Computed values

[GGA-PBE] AgKSe [P4/nmm, #129]: net spin moment = 0.0 μB/atom
[r2SCAN+rVV10] shandite Tl2Rh3S2: net spin moment = 0.0 μB/atom
[r²SCAN] AuRh2Ho6 [P-6, #174] (remark: 4f moments left out): net spin moment = 0.0 μB/atom
[rev-vdW-DF2] rhombohedral BiAlO3 [R3c]: net spin moment = 0.0 μB/atom
[GGA-PBE] Pt4LaB4 [P42/n, #86]: calculated VBM–CBM gap = 0.0 eV
[r²SCAN] cubic TiPbO3: net spin moment = 0.0 μB/atom
[GGA-PBEsol] Cs2TiS3 [Cmcm]: atomic volume = 30 Å³ per atom
[r2SCAN+rVV10] V2Rb7Cl11 [C2/m, #12]: net spin moment = 0.0 μB/atom
[r²SCAN] FePd2 [P-3m1]: net spin moment = 1.3 μB/atom
[HSE] β-As2Te3 [R-3m]: calculated VBM–CBM gap = 0.5 eV [observed: As2Te3 (monoclinic, C2/m): band gap = 1.0 eV (0 K)]
[r²SCAN] MgO2H2 [Pmn21, #31]: ρ = 2.53 g cm⁻³, E_compound − E_competing phases = 56 meV atom⁻¹, cohesive energy per atom = 4.23 eV atom⁻¹ [observed: MgO2H2 (P-3m1): cohesive energy = 2005.9 kJ/mol (298.15 K, atomisation enthalpy at 298 K); MgO2H2 (brucite, P-3m1): density = 2.4 g/cm³ (synthetic)]
[r2SCAN+U] CrRbCs2O4 [P21, #4]: ρ = 4.43 g cm⁻³, E_compound − E_competing phases = 3 meV atom⁻¹
[HSE] ThBe2B2O7 [Pmn21, #31]: ΔHf = -3.0 eV atom⁻¹
[r²SCAN] V2Mn2O9 [C2/m, #12]: ρ = 3.10 g cm⁻³, E_compound − E_competing phases = 125 meV atom⁻¹, cohesive energy per atom = 5.32 eV atom⁻¹
[r2SCAN+rVV10] L21 AlTaFe2: ρ = 10.60 g cm⁻³, E_compound − E_competing phases = -67 meV atom⁻¹, cohesive energy per atom = 5.78 eV atom⁻¹
[r2SCAN+rVV10] ReAlCl8 [Cmcm, #63]: ρ = 3.20 g cm⁻³, E_compound − E_competing phases = 29 meV atom⁻¹, cohesive energy per atom = 3.45 eV atom⁻¹
[r²SCAN] TiO2 [C2/m, #12]: ρ = 3.42 g cm⁻³, E_compound − E_competing phases = 52 meV atom⁻¹, cohesive energy per atom = 6.73 eV atom⁻¹ [observed: TiO2 (phase not stated): density = 4.26 g/cm³, cohesive energy = 1916 kJ/mol (atomization enthalpy from thermochemical formation enthalpies)]
[r2SCAN+U+rVV10] Mn2LiKO4 [Cmcm, #63]: maximum on-site magnetic moment = 3.31 μB, saturation magnetization = 0.00 T, E(lowest non-FM order) − E(FM) = -50 meV per magnetic atom
[r2SCAN+rVV10] CuNaCs2Se6 [C2, #5]: ΔHf = -0.7 eV atom⁻¹
[linear response in PBEsol] BiTl2Na [P4/mmm, #123]: λep = 1.21
[r²SCAN] Li2VRhAs2 [P-4m2]: maximum on-site magnetic moment = 1.35 μB, saturation magnetization = 0.00 T, absolute DOS spin polarization at EF = 0.0 %, E(lowest non-FM order) − E(FM) = -7 meV per magnetic atom
[HSE] LiAgF4 [C2/m]: calculated smallest direct gap = 3.20 eV
[r2SCAN+rVV10] Pd3SeS5 [P21]: atomic volume = 20 Å³ per atom
[r²SCAN] Na6O9Se2 [Fm-3m, #225]: ΔHf = -1.5 eV atom⁻¹